DFT results

formula	symmetry	system	functional	remark	result	experiment
potassium oxide (K2O)	P4_2/mnm	-	LDA	doubtful	orientationally averaged effective hole mass (harmonic average) 2.540 m0	-
Ga5N2P2As	Imm2	-1% [010] uniaxial strain	evGW@r2SCAN	-	theoretical E_g 1.49 eV	-
V2ReS6	Cm	+0.75% [010] uniaxial strain	r2SCAN+D3(BJ)	-	atomic volume 16.9 Å3/atom	-
Y5N3O3	Pmm2	-	SevenNet-l3i5 (machine-learned potential)	-	E_form -2.21 eV per atom	-
VBSbO	P4/nmm	on the lattice of VBAsO	PBEsol	-	theoretical E_g 0.00 eV	-
Ti3FeCu	Fmmm	-	r²SCAN	-	electronic DOS in a window of about ±0.2 eV centered on the Fermi energy 1.012 states/eV per atom	-
Mg2Ta2O7	C2/m	-0.5% uniaxial strain along [100]	PET-MAD-S 1.6 (machine-learned potential)	-	strain energy 0.166 meV per atom; uniaxial stress σ (positive in tension) -0.788 GPa	-
HfRhGe	Pnma	-	HISS	-	theoretical E_g 0.00 eV	-
Ta5AgIn4	P4/mmm	in the unit cell of Hf5AgIn4	r²SCAN	-	⟨d_NN⟩ 3.055 Å; average distance from the Ta site to its 12 nearest neighbors 3.090 Å	-
CoPt2Ni9	P4/mmm	-1.6% [100] uniaxial strain	SevenNet-0 (machine-learned potential)	-	strain energy 0.882 meV per atom; uniaxial stress σ (positive in tension) -1.453 GPa	-
FeCo2Ni	I-4m2	+0.8% biaxial strain in the (001) plane	r²SCAN	-	atomic volume 11.0 Å3/atom	-
Sr2Ni3O8	C2/m	-	PET-OMat-S+D3(BJ) (machine-learned potential)	-	atomic volume 12.1 Å3/atom	-
TiCoSi	Pnma	biaxially strained by -1.6% in the (001) plane	r²SCAN	-	atomic volume 12.6 Å3/atom	-
CsGeO6Br	P312	-	PBEsol	-	B_0 60 GPa	-
YPdAl5	P4/mmm	+1% [100] uniaxial strain	r2SCAN+D3(BJ)-ATM	-	atomic volume 18.1 Å3/atom	-
ordered Ga0.5Al1.5BN3	P3m1	at a pressure of 5 GPa	r²SCAN	-	change in cell volume -2.011 %	-
A15 Mo3Ge	Pm-3n	at a pressure of 4.5 GPa	LDA	-	theoretical E_g 0.00 eV	Mo3Ge (A15, Pm-3n) at ambient pressure: band gap 0 eV (a metal, no gap)
RuSi	P63/mmc	-	rSCAN	doubtful: it includes the strain energy of another functional's geometry	structural energy difference relative to the P4/nmm form 67.69 meV per atom	-
Nb3VSe10	Pm	-	rev-vdW-DF2	-	electronic DOS in a window of about ±0.4 eV centered on the Fermi energy 0.271 states/eV per atom	-
C5H10N2O2	C2/c	-	r2SCAN+D3(BJ)	-	orientationally averaged effective hole mass (harmonic average) 3.712 m0	-
Pb2CdO2I2	C2/m	-	vdW-DF-cx	-	B_0 40 GPa	-
CaSnBi2O8	Cmmm	-	PBEsol	-	atomic volume 13.7 Å3/atom	-
BeAg2GeSe4	Fmm2	-	PBEsol	-	theoretical E_g 0.00 eV	-
C8H5FN4	P-1	at a pressure of 3 GPa	HSE06+D3(BJ)	-	atomic volume 8.8 Å3/atom	-